First-principles data

gaseous Ge2, name: digermanium by binary-encounter-Bethe (BEB) theory on G0W0 levels//ωB97X-D3(BJ) (remark: not checked against measurements) => electron energy E_max at peak ionization cross section 42 eV
wurtzite AlN [P63mc], B on Al's site next to S on N's site, charge 0, spin 1/2, about Cs symmetry, nucleus: Al with 4 N at 1.90 to 1.93 Å, 3.12 Å from the atom with the most spin, mean of 2 alike by DD-PBE0 on HSE06 geometries (remark: this charge is never the stable one; the isotropic part lacks core polarization) => isotropic component of the aluminum-27 hyperfine interaction 26.0 MHz, ²⁷Al anisotropic hyperfine constant b (A∥ = a + 2b) 1.69 MHz
bare Co(0001) slab, surface Co atom (bonded to 9 Co, and to Al of the adsorbate; level with the adsorbate-free surface's top heavy atom; one of 3 alike) beside the adsorbed product of the step AlMe3 → AlMe2* + Me*, coverage 1.19 per nm² by RPBE ΔSCF on r2SCAN+rVV10 geometries (remark: its lab check passed, but had no case like this; its calibration, in a metal, may not carry over; the product may have lower forms; about the mean of a spin-split line) => Co 2p3/2 binding energy (referenced to the Fermi level, calibrated to one measured line) 778.16 eV
Mo2C [Pbcn], Au diffusion via vacancies, on Mo's site, paired with a vacancy of Mo, axes a < c < b, rich limits set by the pure elements or spontaneous vacancies, ignoring other compounds by optB86b-vdW on r2SCAN geometries (remark: the same calculation in r2SCAN missed its lab check; diffusion in real samples may be far faster) => activation energy of diffusion with equilibrium vacancies, Mo-rich 5.12 eV, activation energy of diffusion with equilibrium vacancies, C-rich 4.84 eV
P-for-Si substitution near the Si3N4/Si(001) interface, 1.2 Å into the Si from interface 1 by r2SCAN meta-GGA (remark: one site in one model; one charge is only metastable; the same calculation in HSE06 missed its lab check) => Fermi energy relative to the Si VBM at which charge states +1 and 0 are equally stable 1.16 eV, Fermi energy relative to the Si VBM at which charge states +1 and -1 are equally stable 1.11 eV, Fermi energy relative to the Si VBM at which charge states 0 and -1 are equally stable 1.06 eV
exchange reaction WOF4(g) + TiCl4(g) → WOClF3(g) + TiCl3F(g) by ωB97X-D3(BJ) => Δ_rS(298 K, 1 bar) 23.5 J/(mol K), zero-point energy correction to the reaction enthalpy -0.2 kJ mol⁻¹
the aqueous equilibrium [Sr(C2O4)(H2O)6] ⇌ [Sr(C2O4)(OH)(H2O)5]⁻ + H⁺, ligand, in any protonation state: oxalate by r2SCAN-D4/SMD//B3LYP-D4 with no outer waters and a literature proton hydration energy (remark: the same calculation in ωB97M-V/SMD missed its lab check; the method's mean absolute error on like measurements is 4.0 log units) => pK_a at 25 °C 16.3
amorphous In-Ga oxide (In:Ga = 1:2), O atom (neighbours Ga at 1.85 Å (which has 4 O), Ga at 1.87 Å (4 O), In at 2.21 Å (5 O); 3.74 Å from the defect) at an O vacancy holding one H (charge +1; as H on metal; the missing O was bonded to 1 In and 2 Ga; nearest metals Ga at 1.8 Å, Ga at 1.9 Å, In at 2.1 Å, Ga at 3.0 Å and Ga at 3.3 Å) by r2SCAN ΔSCF (remark: not checked against measurements; a learned potential made the glass; without the cell's charged background, about 0.2 eV higher per unit of positive charge) => O 1s core-level binding energy shift relative to the O average in the defect-free film 0.35 eV